Simulation summary

* Ru(C2H5)* + O* → Ru(CH3CH)* + OH* on Ru(0001): RPBE//rev-vdW-DF2 activation barrier from reactants adsorbed at infinite separation 1.66 eV
* the reaction Mo(Cp)* + O* → Mo(cyclo[CCHCHCHCH])* + OH* on Mo(321): RPBE//rev-vdW-DF2 activation barrier from reactants adsorbed at infinite separation 1.26 eV